Calculated properties

We ran B3LYP-D4/C-PCM on the third transition state in the aqueous cleavage of the Si-N bond of Si(OH)2-NH in the ring Si(OH)2NH(SiH2NH)2 (a cluster model of silicon nitride) by F⁻ (3 further explicit waters, etchant at 1 mol/L, associative path; at this point: Si-N breaks and H transfer) and found that its interatomic distance r(Si-N) for the bond to the departing group is 2.400 Å and its magnitude of the unstable-mode frequency is 176 cm-1.

When an O atom (bonded to 1 In, 1 Ga and 2 Zn; to 2 In, 1 Ga and 1 Zn without the defect; 3.87 Å from the defect) at interstitial H (charge +1; as a hydroxyl; nearest metals Zn at 2.4 Å, Zn at 2.5 Å, Zn at 2.6 Å, Ga at 2.6 Å and In at 2.6 Å) in melt-quenched amorphous InGaZnO4 (quench rate 270 K/ps) is calculated with DFT (r2SCAN) (remark: not checked against measurements; a learned potential made the glass; without the cell's charged background, about 0.2 eV higher per unit of positive charge; with the core hole its sign may differ), the initial-state O 1s core-level binding energy shift relative to the O average in the defect-free film is 0.12 eV and the initial-state O 1s core-level binding energy shift relative to the same atom in the defect-free structure is 0.38 eV.

When the reaction WCl3(NH2)(g) → WCl2(NH2)(g) + Cl(g) is calculated with B2GP-PLYP-D3(BJ)//ωB97X-D3(BJ) (remark: not checked against measurements), the bond dissociation energy (BDE) at 0 K is 3.83 eV.

When SrHfO3 perovskite containing 1 strontium vacancy and 1 oxygen vacancy per 8 formula units (cell relaxed to zero stress, most favorable configuration found, in space group Pm) is calculated with DD-PBE0 on r²SCAN+rVV10 geometries (remark: not checked against measurements), the calculated bandgap energy is 4.97 eV.

We ran ωB97M-V//ωB97X-D3(BJ) on the gas-phase dissociation AlMe2(nPr) → AlMe(nPr) + CH3 (remark: not checked against measurements) and found that its bond dissociation energy (BDE) at 0 K is 3.65 eV.

When the gas-phase dissociative electron attachment e⁻ + GaHEt → GaH⁻ + C2H5 is calculated with r²SCAN-D4//ωB97X-D3(BJ) (remark: not checked against measurements), the thermochemical reaction threshold ΔE(0 K) is 0.99 eV.

We ran ωB97M-V//ωB97X-D3(BJ) on gaseous Rh(acac)3⁺ (cation of: tris(acetylacetonato)rhodium) and found that its GS spin multiplicity is 2.

We ran TASK on an O vacancy with added H and F near the interface of amorphous Al2O3 on amorphous InGaZn4O7 (depth in a-Al2O3 = 0.2 Å, relative to interface 1) (remark: one site in one model; one charge is only metastable; the same calculation in HSE06 missed its lab check) and found that its +2/+1 trap level above the valence band edge of amorphous InGaZn4O7 is 3.80 eV.